DFT results

With r²SCAN, we obtain for Cs2TiGa2As4 (space group P42/mcm) a theoretical smallest valence-to-conduction band separation at the same k-point of 1.45 eV. Calculations on chalcostibite-type CuSbSe$_2$ with HSEsol yield a theoretical smallest valence-to-conduction band separation at the same k-point of 1.03 eV, a theoretical band gap with SOC of 0.78 eV, a crystallographic density D$_x$ of 6.11 g/cm³ and a signed distance to the hull of all other phases (positive above) of 80 meV atom⁻¹. In experiments on it, the optical gap is 1.05 eV (orthorhombic, single crystal, solvothermally grown). Calculations on Sr$_2$LuF$_7$ (space group #107) with HSE yield a theoretical smallest valence-to-conduction band separation at the same k-point of 8.25 eV. With HSE, we obtain for BaGa$_2$Te$_4$ (space group #125) a theoretical smallest valence-to-conduction band separation at the same k-point of 1.15 eV. Calculations on Re$_3$Te$_4$Br (space group #2) with HSE yield a theoretical smallest valence-to-conduction band separation at the same k-point of 1.27 eV. With GGA-PBE, we obtain for BaSeO$_3$ (space group #198) a theoretical smallest valence-to-conduction band separation at the same k-point of 4.47 eV. Calculations on Na5Ag2Cl7 (space group R-3m) with HSE yield a theoretical smallest valence-to-conduction band separation at the same k-point of 3.64 eV. With HSE, we obtain for Pb$_2$PtI$_6$ (space group #14) a theoretical smallest valence-to-conduction band separation at the same k-point of 2.27 eV. Calculations on KAgFeTe$_2$ (space group #67) with HSE yield a theoretical smallest valence-to-conduction band separation at the same k-point of 1.69 eV. Calculations on Mg$_3$ZnBeSe$_5$ (space group #1) with r2SCANh yield a theoretical smallest valence-to-conduction band separation at the same k-point of 3.71 eV, a crystallographic density D$_x$ of 3.84 g/cm³ and a signed distance to the hull of all other phases (positive above) of 31 meV atom⁻¹. Calculations on LaPS (space group #62) with GGA-PBE yield a theoretical smallest valence-to-conduction band separation at the same k-point of 0.20 eV. With HSE, we obtain for Ag2InAlSe4 (space group Pc) a theoretical smallest valence-to-conduction band separation at the same k-point of 1.68 eV. Calculations on RhTe$_6$I$_3$ (space group #167) with HSE yield a theoretical smallest valence-to-conduction band separation at the same k-point of 1.47 eV. Calculations on KAcTc$_2$O$_6$ (space group #123) with r2SCAN+rVV10 yield a theoretical smallest valence-to-conduction band separation at the same k-point of 1.48 eV. With HSE, we obtain for Rb$_2$CuRhBr$_6$ (space group #225) a theoretical smallest valence-to-conduction band separation at the same k-point of 1.46 eV. With HSE, we obtain for Zn$_2$GeSe$_4$ (space group #121) a theoretical smallest valence-to-conduction band separation at the same k-point of 2.55 eV, a crystallographic density D$_x$ of 4.94 g/cm³ and a signed distance to the hull of all other phases (positive above) of 20 meV atom⁻¹.